Simulation summary

Calculations on MnIn₁₂ in Im3̄, No. 204 (pressure: 3 GPa) with r²SCAN yield a net magnetization of 0.27 μB/atom.